r2SCAN run on Cu [Fm-3m], interstitial carbon atom paired with a substitutional chlorine atom on the copper site, 108-site supercell, pair distance 3.38 Å, no shared host neighbors, C coordinated to 6 Cu finished: relaxation volume difference ΔΩ_rel (pair minus sum of isolated defects) = 0.6 Å³, max. displacement of a matrix atom = 0.17 Å, net Bader charge of carbon = -0.96 e, nearest C–Cu separation = 1.90 Å, net Bader charge of chlorine = -0.60 e, nearest Cl–Cu separation = 2.39 Å
r2SCAN run on CuAl2 [I4/mcm], pair of O atoms occupying interstitial sites, structure: θ phase, supercell: 96 sites, pair distance: 2.59 Å, shared host neighbors: 2, Al neighbors of each O: 4 finished: relaxation volume difference ΔΩ_rel (pair minus sum of isolated defects) = -1.1 Å³, max. displacement of a matrix atom = 0.21 Å, nearest O–Al separation = 1.88 Å
r2SCAN run on Al [Fm-3m], pair of Cu atoms, each substituting for Al,, 2.89 Å pair in a 108-site cell, parent sites 2.82 Å apart, 4 host atoms common to both first shells finished: relaxation volume difference ΔΩ_rel (pair minus sum of isolated defects) = 0.4 Å³, max. displacement of a matrix atom = 0.10 Å, net Bader charge of copper = -0.83 e, nearest Cu–Al separation = 2.75 Å, Cu off-site displacement = 0.04 Å
r2SCAN run on Co [Fm-3m], Mn-Mn pair (Mn on Co's site), 108-site supercell, 4.31 Å apart, on lattice sites 4.30 Å apart, sharing 2 host neighbours, parallel moments finished: relaxation volume difference ΔΩ_rel (pair minus sum of isolated defects) = 0.1 Å³, max. displacement of a matrix atom = 0.05 Å, net Bader charge of manganese = 0.49 e, nearest Mn–Co separation = 2.51 Å, Mn off-site displacement = 0.01 Å
r2SCAN run on Ir [Fm-3m], pair of substitutional aluminum (replacing iridium) and interstitial hydrogen atoms, 108-site cell, d_pair = 2.14 Å, 4 host neighbors in common, CN(H–Ir) = 5 finished: relaxation volume difference ΔΩ_rel (pair minus sum of isolated defects) = 0.0 Å³, max. displacement of a matrix atom = 0.06 Å, net Bader charge of aluminum = 2.25 e, nearest Al–Ir separation = 2.66 Å, Al off-site displacement = 0.08 Å, net Bader charge of hydrogen = -0.06 e
r2SCAN run on Rh [Fm-3m], pair of O atoms occupying interstitial sites, 108-site supercell, O–O distance 2.23 Å, 2 shared host neighbors, each O coordinated by 4 Rh finished: relaxation volume difference ΔΩ_rel (pair minus sum of isolated defects) = -0.4 Å³, max. displacement of a matrix atom = 0.32 Å, net Bader charge of oxygen = -0.84 e, nearest O–Rh separation = 1.88 Å
r2SCAN run on Mo [Im-3m], defect pair of aluminum and off-center fluorine, each replacing one molybdenum atom,, separated by 1.99 Å, their lattice sites by 2.73 Å, 1 host atom adjacent to both, 3 Mo around F, 108-site supercell finished: relaxation volume difference ΔΩ_rel (pair minus sum of isolated defects) = 0.1 Å³, max. displacement of a matrix atom = 0.09 Å, net Bader charge of aluminum = 1.20 e, nearest Al–Mo separation = 2.69 Å, Al off-site displacement = 0.07 Å, net Bader charge of fluorine = -0.88 e
r2SCAN run on NiAl [Pm-3m], Ti-Ti pair (Ti on Al's site), CsCl type structure, 108-site supercell, 4.04 Å apart, on lattice sites 4.05 Å apart, sharing 2 host neighbours finished: relaxation volume difference ΔΩ_rel (pair minus sum of isolated defects) = 0.1 Å³, max. displacement of a matrix atom = 0.03 Å, net Bader charge of titanium = 1.38 e, nearest Ti–Ni separation = 2.48 Å, Ti off-site displacement = 0.00 Å
r2SCAN run on Ag [Fm-3m], Cu-In pair (Cu on Ag's site and In on Ag's site), 108-site supercell, 4.13 Å apart, on lattice sites 4.11 Å apart, sharing 4 host neighbours finished: relaxation volume difference ΔΩ_rel (pair minus sum of isolated defects) = 0.7 Å³, max. displacement of a matrix atom = 0.06 Å, net Bader charge of copper = 0.10 e, nearest Cu–Ag separation = 2.84 Å, Cu off-site displacement = 0.03 Å, net Bader charge of indium = 0.47 e